{"formula": "tetragonal Zn2RuTi3", "sg": "I4/mmm, #139", "case": "I4/mmm order with 67% unlike pairs", "xc": "r²SCAN", "formation energy per atom [eV atom⁻¹]": -0.4}
{"formula": "Zr2MnZn", "sg": "P4/mmm", "xc": "LDA", "formation energy per atom [eV atom⁻¹]": -0.1}
{"formula": "orthorhombic NiMnKF6", "sg": "Imma, #74", "xc": "PBE+U", "formation energy per atom [eV atom⁻¹]": -2.7}
{"formula": "triclinic C10H6Br6N2O2", "sg": "P-1, #2", "xc": "SevenNet-0+D3(BJ) (machine-learned potential)", "remark": "doubtful: it relaxed to a cell whose proportions differ from the given one's by over 8%", "formation energy per atom [eV atom⁻¹]": -0.2}
{"formula": "orthorhombic Bi4Ca4Sr3BaS2", "sg": "Amm2, #38", "xc": "SevenNet-l3i5 (machine-learned potential)", "formation energy per atom [eV atom⁻¹]": -1.3}
{"formula": "WMo3O8", "sg": "Immm", "xc": "r²SCAN", "formation energy per atom [eV atom⁻¹]": -2.1}
{"formula": "cubic SnIr7", "sg": "Fm-3m, #225", "xc": "LAK", "remark": "doubtful: it includes the strain energy of another functional's geometry", "formation energy per atom [eV atom⁻¹]": 0.0}
{"formula": "Cd2Al2Te4Se", "sg": "P-3m1", "xc": "MS-PBEl", "remark": "doubtful: it includes the strain energy of another functional's geometry", "formation energy per atom [eV atom⁻¹]": -0.4}
{"formula": "W2ZrS5Te", "sg": "Cm", "xc": "r2SCAN+D3(BJ)", "formation energy per atom [eV atom⁻¹]": -1.0}
{"formula": "tetragonal Hf3Sr4O10", "sg": "I4/mmm, #139", "xc": "TM", "remark": "doubtful: it includes the strain energy of another functional's geometry", "formation energy per atom [eV atom⁻¹]": -3.4}
{"formula": "orthorhombic CTe2", "sg": "Pbcn, #60", "xc": "rVV10", "formation energy per atom [eV atom⁻¹]": 1.1}
{"formula": "triclinic C4H5BrIN3", "sg": "P-1, #2", "xc": "PET-MAD-S 1.6+D3(BJ) (machine-learned potential)", "formation energy per atom [eV atom⁻¹]": -0.2}
{"formula": "cubic CoCuV6", "sg": "Pm-3, #200", "xc": "SevenNet-l3i5 (machine-learned potential)", "formation energy per atom [eV atom⁻¹]": -0.1}
{"formula": "monoclinic TiHf2Se4Te2", "sg": "C2/m, #12", "xc": "HSE06+D3(BJ)", "remark": "doubtful: it includes the strain energy of another functional's geometry", "formation energy per atom [eV atom⁻¹]": -1.2}
{"formula": "NiPdIn2", "sg": "Pmmm", "case": "Pmmm order", "xc": "HSE06", "remark": "doubtful: it includes the strain energy of another functional's geometry", "formation energy per atom [eV atom⁻¹]": -0.4}
{"formula": "monoclinic IrHf2Si2", "sg": "C2/m, #12", "xc": "PBEsol", "formation energy per atom [eV atom⁻¹]": -1.0}
{"formula": "MnCoNi2Al4", "sg": "P4/mmm", "xc": "PBEsol", "formation energy per atom [eV atom⁻¹]": -0.5}
{"formula": "Co5Ni2Ge4", "sg": "P3m1", "xc": "mBEEF", "remark": "doubtful: it includes the strain energy of another functional's geometry", "formation energy per atom [eV atom⁻¹]": -0.2}
{"formula": "cubic Au5La", "sg": "F-43m, #216", "xc": "r2SCAN+SOC", "formation energy per atom [eV atom⁻¹]": -0.5}
{"formula": "tetragonal SnIn2ZnAs4", "sg": "I-42m, #121", "xc": "PET-OMat-S (machine-learned potential)", "formation energy per atom [eV atom⁻¹]": -0.2}
{"formula": "Ta4Mo3Ir", "sg": "Pmmm", "xc": "WC", "remark": "doubtful: it includes the strain energy of another functional's geometry", "formation energy per atom [eV atom⁻¹]": -0.3}
{"formula": "monoclinic VMo3Se4Te4", "sg": "Pm, #6", "xc": "PBEsol", "remark": "doubtful: it includes the strain energy of another functional's geometry", "formation energy per atom [eV atom⁻¹]": -0.4}
{"formula": "orthorhombic IrCr3", "sg": "Immm, #71", "xc": "r²SCAN", "formation energy per atom [eV atom⁻¹]": 0.2}
{"formula": "InAl5As4P2", "sg": "P3m1", "xc": "r²SCAN", "formation energy per atom [eV atom⁻¹]": -0.6}